Q: What does rev-vdW-DF2 give for the Ca_Pt× defect (5-fold site) in Al4CuPt3Ca2 [P-4m2] (30-atom cell)?
A: The density of states within about 0.4 eV of the Fermi level is 0.479 states/eV per atom.

Task: estimate the HSE06 result for Ca3HfPd4 [P4/mmm] (remark: doubtful).
Answer: density of states within about 0.4 eV of the Fermi level 0.411 states/eV per atom

Task: estimate the r²SCAN result for Ir4VLa2Si3 [P-4m2].
Answer: density of states within about 0.4 eV of the Fermi level 0.571 states/eV per atom, spin polarisation near the Fermi level -6.93 % and largest spin moment on one atom 0.931 μB

Task: estimate the r²SCAN result for the Al_Sn defect in SnIn4 [C2/m] (1 in 6).
Answer: density of states within about 0.4 eV of the Fermi level 0.417 states/eV per atom

Task: estimate the N12 result for the Ta_W× defect (site 2 of 3) in MoW2Ta3 [Cmmm] (36-atom cell).
Answer: density of states within about 0.4 eV of the Fermi level 0.802 states/eV per atom

Task: estimate the r²SCAN result for Ga2In9Mg [P4/mmm].
Answer: density of states within about 0.4 eV of the Fermi level 0.390 states/eV per atom

Task: estimate the r²SCAN+SOC result for Sn2LaBa3O9 [P-3m1].
Answer: density of states within about 0.4 eV of the Fermi level 0.670 states/eV per atom

Q: What does TM give for In2AuPd [P4/mmm] (remark: doubtful)?
A: The density of states within about 0.4 eV of the Fermi level is 0.271 states/eV per atom.

Q: What does r²SCAN+SOC give for beta-W-type InNb3?
A: The density of states within about 0.4 eV of the Fermi level is 1.251 states/eV per atom.

Q: What does optB88-vdW give for the C_i× defect in SnLaMg [P4/nmm] (24-atom cell)?
A: The density of states within about 0.4 eV of the Fermi level is 0.610 states/eV per atom.

Task: estimate the r²SCAN result for the C_i× defect in Al4Fe3 [C2/m] (42-atom cell).
Answer: density of states within about 0.4 eV of the Fermi level 0.405 states/eV per atom, spin polarisation near the Fermi level -32.03 %, net spin moment of the cell 33.9 μB and largest spin moment on one atom 2.335 μB

Q: What does AM05 give for Pd2AsSe [P21/c]?
A: The density of states within about 0.4 eV of the Fermi level is 0.479 states/eV per atom.

Q: What does HSE06 give for Sc3Pd2Ga4 [P-6]?
A: The density of states within about 0.4 eV of the Fermi level is 0.265 states/eV per atom.

Task: estimate the HSE06 result for the Pb_Sn defect in SnTiK2O6 [P4mm] (1 in 4).
Answer: density of states within about 0.4 eV of the Fermi level 0.089 states/eV per atom, spin polarisation near the Fermi level -90.42 %, net spin moment of the cell 8 μB and largest spin moment on one atom 0.549 μB

Q: What does PBEsol give for a neutral Kr interstitial in PdCuP2O7 [C2] (33-atom cell) (remark: not the ground state; doubtful)?
A: The density of states within about 0.4 eV of the Fermi level is 0.318 states/eV per atom, the spin polarisation near the Fermi level is -20.79 % and the net spin moment of the cell is 2.967 μB.

Q: What does r²SCAN give for the Mn_V defect (site 1 of 2) in MoNbV2Te8 [Pmm2] (1 in 4)?
A: The density of states within about 0.4 eV of the Fermi level is 0.441 states/eV per atom, the spin polarisation near the Fermi level is 23.67 %, the net spin moment of the cell is 7.041 μB and the largest spin moment on one atom is 3.547 μB.

Q: What does HSEsol give for the Si_Ge defect in Ti5Ge3 [P63/mcm] (1 in 12)?
A: The density of states within about 0.4 eV of the Fermi level is 0.418 states/eV per atom.

Q: What does HSE06 give for the Co_Pt defect (site 3 of 3) in Ga3Pt4CaSr2 [C222] (1 in 12)?
A: The density of states within about 0.4 eV of the Fermi level is 0.391 states/eV per atom.

Q: What does LAK give for NiIr2Zr [P4/mmm]?
A: The density of states within about 0.4 eV of the Fermi level is 0.703 states/eV per atom.

Q: What does TM give for SnAgAu6 [P-6m2]?
A: The density of states within about 0.4 eV of the Fermi level is 0.286 states/eV per atom.

Q: What does r²SCAN+SOC give for the V_Ga× defect in Ga4Cu3La [P4/mmm] (32-atom cell)?
A: The density of states within about 0.4 eV of the Fermi level is 0.426 states/eV per atom.

Task: estimate the PBEsol result for the V_Ag× defect in AgRuO3 [Pmmm] (30-atom cell).
Answer: density of states within about 0.4 eV of the Fermi level 0.589 states/eV per atom

Q: What does rev-vdW-DF2 give for the Sc_Pt defect in sudovikovite (PtSe2) (1 in 9)?
A: The density of states within about 0.4 eV of the Fermi level is 0.265 states/eV per atom.

Q: What does r²SCAN give for the H_i× defect in Ta4CN [C2/m] (36-atom cell)?
A: The density of states within about 0.4 eV of the Fermi level is 0.361 states/eV per atom.